DFT results

Ca4Ag2ZnGa (No. 166) by r2SCAN meta-GGA => bulk elastic modulus 40 GPa
CsKAuSb (No. 11) by r2SCAN+rVV10 => bulk elastic modulus 20 GPa
Ti2Mo6Al (No. 12) by r2SCAN meta-GGA => bulk elastic modulus 210 GPa
Ba2ScMoO6 (No. 136) by r2SCAN+U => bulk elastic modulus 158 GPa
CaPd9Bi2 (P4/mmm) by r2SCAN meta-GGA => bulk elastic modulus 131 GPa
Sr2CaAl2As4 (No. 12) by r2SCAN+rVV10 => bulk elastic modulus 50 GPa
Ca3Mg5Ag (P-62m) by r2SCAN meta-GGA => bulk elastic modulus 32 GPa
Ag2PdF5 (No. 71) by r2SCAN meta-GGA => bulk elastic modulus 65 GPa